Calculated properties

Rb₂PdN₂O₄Cl₂ (Cmce, No. 64) / HISS / theoretical smallest direct gap: 4.450 eV
ordered Mg₀.₅Zn₀.₅Te (Pnma, No. 62), (1 0 0) slab, 11.2 Å thick layer / HSE06 / theoretical smallest direct gap: 2.116 eV
Cd3Hg2Se2Te3 (Cm), (010) surface, 4.5 Å film / HSEsol / theoretical smallest direct gap: 2.319 eV
YbBr2 (Pnnm) / sX-LDA (remark: 4f levels left out) / theoretical smallest direct gap: 5.249 eV
SbS₂ (C2/m, No. 12), two-dimensional crystal, 2-layer / HSEsol / theoretical smallest direct gap: 1.936 eV
ordered MgSn₀.₅Si₀.₅As₂ (I4̄, No. 82) / HISS / theoretical smallest direct gap: 2.210 eV
GaBNP (P3m1), (11-20) surface, 7.9 Å film / HSE12s+SOC / theoretical smallest direct gap: 2.201 eV
In4AlSb5 (I-4m2) / HISS / theoretical smallest direct gap: 0.969 eV
ordered Bi₂S₂.₅Se₀.₅ (C2/m, No. 12) / HSE12s / theoretical smallest direct gap: 1.084 eV
ZrSn₂PtSe₈ (C2, No. 5), two-dimensional crystal, 2-layer / LDA / theoretical smallest direct gap: 0.779 eV
SrZnBiH (P3m1), (11-20) surface, 13.5 Å film / HSE06 / theoretical smallest direct gap: 1.748 eV
AcTlSe₂ (R3̄m, No. 166), (112̄0) slab, 13.5 Å thick layer / PBEsol / theoretical smallest direct gap: 1.580 eV
baryte (BaSO₄), (1 0 0) slab, 4.4 Å thick layer / LDA / theoretical smallest direct gap: 5.101 eV
RbAuC₂ (P4/mmm, No. 123), (1 1 0) slab, 12.6 Å thick layer / HSE06 / theoretical smallest direct gap: 3.019 eV
ordered K₂Mg₀.₅Cd₀.₅Sn (P6̄m2, No. 187), (112̄0) slab, 5.2 Å thick layer / HSE12s / theoretical smallest direct gap: 0.539 eV
ordered CdS₀.₅Te₀.₅ (Pmn2₁, No. 31), (1 0 0) slab, 13.1 Å thick layer / PBEsol / theoretical smallest direct gap: 1.337 eV
Si₂CSn (Fmm2, No. 42), (1 0 0) slab, 5.5 Å thick layer / HISS / theoretical smallest direct gap: 1.110 eV
ordered In₀.₆Al₀.₄As₀.₈Sb₀.₂ (Imm2, No. 44), (1 0 0) slab, 8.5 Å thick layer / HSE06 / theoretical smallest direct gap: 1.653 eV
Pb₂CdSTe₂ (P3̄m1, No. 164) / HISS+SOC / theoretical smallest direct gap: 0.797 eV
ordered Cd₀.₈Zn₀.₂S₀.₈Te₀.₂ (Imm2, No. 44), (1 0 0) slab, 8.3 Å thick layer / PBEsol / theoretical smallest direct gap: 0.956 eV
LiO₂Cl (P4₂/ncm, No. 138), two-dimensional crystal, 1 layer thick / LDA / theoretical smallest direct gap: 3.434 eV
SnSSe (P6₃mc, No. 186), two-dimensional crystal, 1 layer thick / LAK / theoretical smallest direct gap: 2.015 eV
GaAs (P4₂/mnm, No. 136), (1 0 0) slab, 17.3 Å thick layer / HSE06 / theoretical smallest direct gap: 1.643 eV; vs lab value: bulk GaAs (zincblende, F-43m): band gap = 1.4 eV
IrAsTe (Pca2₁, No. 29), (0 1 0) slab, 18.5 Å thick layer / HISS+SOC / theoretical smallest direct gap: 1.549 eV
Tl₂HgSe₂ (Pbam, No. 55), (0 1 0) slab, 17.1 Å thick layer / HSE06 / theoretical smallest direct gap: 1.785 eV
ZnAlAsS (R3m, No. 160), (112̄0) slab, 5.9 Å thick layer / HISS / theoretical smallest direct gap: 2.143 eV
Ba₂NH (P3̄m1, No. 164), (112̄0) slab, 9.6 Å thick layer / PBEsol / theoretical smallest direct gap: 0.800 eV
Zn2SnSiAs4 (I-42m), (100) surface, 11.4 Å film / PBEsol / theoretical smallest direct gap: 0.580 eV
MgCdHgTe₃ (Cm, No. 8) / HSE06 / theoretical smallest direct gap: 1.471 eV
ordered CdS₀.₆Se₀.₄ (Immm, No. 71), (1 0 0) slab, 3.9 Å thick layer / PBEsol / theoretical smallest direct gap: 1.739 eV
InNbO₄ (C2/m, No. 12), (1 1 0) slab, 11.1 Å thick layer / HISS / theoretical smallest direct gap: 5.859 eV
Pd₃Zn₂O₈ (C2/m, No. 12), (1 0 0) slab, 9.4 Å thick layer / r2SCAN / theoretical smallest direct gap: 1.730 eV